Simulation summary

Calculations on Pd substituting for Si in Fe5Si3 (P63/mcm) (16.7% Pd) with DFT-PBEsol yield a density of states N(E) averaged over approximately EF ± 0.4 eV of 0.834 states/eV per atom, a spin polarization near EF of -41.07 %, a total spin moment per cell of 18.78 μB and a highest spin moment of any atom of 2.506 μB.
With DFT-r2SCAN, we obtain for Cu7Zn2 (P-62m) a density of states N(E) averaged over approximately EF ± 0.4 eV of 0.272 states/eV per atom.
With AM05, we obtain for LuCuAl (No. 157) a density of states N(E) averaged over approximately EF ± 0.4 eV of 0.501 states/eV per atom.
Calculations on a neutral As monovacancy (V_As) in Cu5SnAs (No. 123) (28-atom cell) with DFT (LDA) yield a density of states N(E) averaged over approximately EF ± 0.4 eV of 0.288 states/eV per atom.
With optB88-vdW, we obtain for a neutral Te monovacancy (V_Te) (site 4 of 4) in TaMo2Se2Te4 (No. 156) (36-atom cell) (remark: doubtful: the cells may differ in a second way, such as a distortion that only some of them made, so their differences needn't come from the stated change) a density of states N(E) averaged over approximately EF ± 0.4 eV of 0.464 states/eV per atom.
Calculations on substitutional Ga on the Sn site (Ga_Sn) in NpIrSn (No. 189) (16.7% Ga) with MS-PBEl yield a density of states N(E) averaged over approximately EF ± 0.4 eV of 0.954 states/eV per atom, a spin polarization near EF of 60.94 %, a total spin moment per cell of 18.79 μB and a highest spin moment of any atom of 3.177 μB.
With BEEF-vdW, we obtain for ordered Y2Hf0.5Zr0.5As2.5P0.5 (No. 8) a density of states N(E) averaged over approximately EF ± 0.4 eV of 0.302 states/eV per atom.
Calculations on TaSn2S4Se2 (C2/m) with HSE06+D3(BJ) yield a density of states N(E) averaged over approximately EF ± 0.4 eV of 0.172 states/eV per atom.
With BEEF-vdW, we obtain for substitutional Zn on the Pd site (Zn_Pd) in Y2Pd6B (No. 225) (1 in 24) a density of states N(E) averaged over approximately EF ± 0.4 eV of 0.410 states/eV per atom.
Calculations on Ge substituting for C (site 1 of 6) in Nb2WSi3C6 (P3m1) (1 in 24) with DFT-r2SCAN yield a density of states N(E) averaged over approximately EF ± 0.4 eV of 0.262 states/eV per atom.
Calculations on Ni3CuAl4 (No. 47) with optB88-vdW yield a density of states N(E) averaged over approximately EF ± 0.4 eV of 0.329 states/eV per atom.
Calculations on Co3Ag2Cu3 (No. 8) with DFT (LDA) yield a density of states N(E) averaged over approximately EF ± 0.4 eV of 1.081 states/eV per atom, a spin polarization near EF of -66.26 % and a highest spin moment of any atom of 1.525 μB.
With HSE12+SOC, we obtain for substitutional S on the N site (S_N) in Ta4Al2CN (No. 164) (1 in 4) a density of states N(E) averaged over approximately EF ± 0.4 eV of 0.290 states/eV per atom.
With rVV10, we obtain for 1T-TiS2 (P-3m1) a density of states N(E) averaged over approximately EF ± 0.4 eV of 0.249 states/eV per atom.
With DFT-r2SCAN, we obtain for substitutional Cl on the S site (Cl_S) in chromium disulfide (No. 205) (6.25% Cl) a density of states N(E) averaged over approximately EF ± 0.4 eV of 0.176 states/eV per atom, a spin polarization near EF of 46.99 %, a total spin moment per cell of 17.28 μB and a highest spin moment of any atom of 2.892 μB.
With r²SCAN+rVV10, we obtain for Ta2Si3C5 (Cm) a density of states N(E) averaged over approximately EF ± 0.4 eV of 0.347 states/eV per atom.
With DFT-PBEsol, we obtain for FeCo5 (No. 155) a density of states N(E) averaged over approximately EF ± 0.4 eV of 1.240 states/eV per atom, a spin polarization near EF of -25.64 % and a highest spin moment of any atom of 2.411 μB.
Calculations on substitutional Ag on the Nb site (Ag_Nb) (site 2 of 2) in NbPt3 (No. 11) (1 in 8) with DFT-r2SCAN yield a density of states N(E) averaged over approximately EF ± 0.4 eV of 0.580 states/eV per atom.
Calculations on substitutional Hg on the Al site (Hg_Al) in L10 titanium aluminide (1 in 16) with DFT (LDA) yield a density of states N(E) averaged over approximately EF ± 0.4 eV of 0.917 states/eV per atom.
Calculations on substitutional Pt on the Si site (Pt_Si) in hexagonal pentaniobium trisilicide (16.7% Pt) with DFT-HSE06 yield a density of states N(E) averaged over approximately EF ± 0.4 eV of 0.448 states/eV per atom.
With DFT-r2SCAN, we obtain for AgAuIn2Te8 (P-1) a density of states N(E) averaged over approximately EF ± 0.4 eV of 0.385 states/eV per atom, a Hill shear modulus of 14.06 GPa, an E_Hill of 36.41 GPa, an isotropic Poisson ratio (VRH) of 0.295, a polycrystalline P-wave velocity of 2.615 km s⁻¹ and a transverse elastic wave velocity in the polycrystal of 1.411 km s⁻¹.
Calculations on a neutral As-on-P antisite defect (As_P) in ordered HfAs0.5P0.5 (No. 194) (32-atom cell) with DFT-PBEsol yield a density of states N(E) averaged over approximately EF ± 0.4 eV of 0.241 states/eV per atom.
With DFT-HSE06, we obtain for substitutional vanadium on the Ti site in Ti3FeAl3Si2 (No. 189) (11.1% V) (remark: doubtful: the average over energy may be far from the value at the Fermi level itself, and can even change the other way) a density of states N(E) averaged over approximately EF ± 0.4 eV of 0.468 states/eV per atom.
With r²SCAN-L, we obtain for Al8C3N4 (No. 166) a density of states N(E) averaged over approximately EF ± 0.4 eV of 0.092 states/eV per atom.
Calculations on substitutional As on the Sn site (As_Sn) in Cr3Si-type Mo3Sn (25% As) with DFT (LDA) yield a density of states N(E) averaged over approximately EF ± 0.4 eV of 0.537 states/eV per atom.
Calculations on the neutral Zn self-interstitial (Zn_i) in Ca5MgZn2 (No. 69) (32-atom cell) with SG4 yield a density of states N(E) averaged over approximately EF ± 0.4 eV of 0.929 states/eV per atom.
Calculations on a neutral Ni monovacancy (v_Ni) in SrVNiAs2 (No. 119) (25-atom cell) with AM05 yield a density of states N(E) averaged over approximately EF ± 0.4 eV of 0.549 states/eV per atom, a spin polarization near EF of 46.71 %, a total spin moment per cell of 4.991 μB and a highest spin moment of any atom of 1.281 μB.
With MS-PBEl, we obtain for V3Ir2 (No. 69) a density of states N(E) averaged over approximately EF ± 0.4 eV of 0.880 states/eV per atom.
Calculations on substitutional Ti on the Ge site (Ti_Ge) in A15 niobium-germanium (1 in 8) with rev-vdW-DF2 yield a density of states N(E) averaged over approximately EF ± 0.4 eV of 1.024 states/eV per atom.
Calculations on D019 Ti3In (P63/mmc) with MVS yield a density of states N(E) averaged over approximately EF ± 0.4 eV of 0.985 states/eV per atom.
With HSEsol, we obtain for FeAl6 (No. 63) a density of states N(E) averaged over approximately EF ± 0.4 eV of 0.245 states/eV per atom.
With rev-vdW-DF2, we obtain for a neutral Mg-on-Ga antisite in SrMgGaGe2 (I-4m2) (25-atom cell) a density of states N(E) averaged over approximately EF ± 0.4 eV of 0.351 states/eV per atom.